Al substituting for Si in MgScAu2Si2 (space group Amm2) (1 in 8) was studied in hybrid DFT (HSE06), where its density of states N(E) averaged over approximately E$_{F}$ ± 0.4 eV equals 0.284 states/eV per atom.